Ge4 Si1 Sn7 [P3m1] / r²SCAN / formation energy from the elements: 0.10 eV/atom